DFT results

At the r2SCAN+rVV10 with HSE06 band edges level, an Os(0001) coating on GaN(101̄0) shows an electron barrier of 1.50 eV. According to HSE06, a tetragonal Ga₂AsP(100) [zincblende (110)]/tetragonal CuInS₂(110) junction (remark: not checked against measurements) has a valence offset (film less substrate) of 0.33 eV and a conduction offset (film less substrate) of 0.91 eV.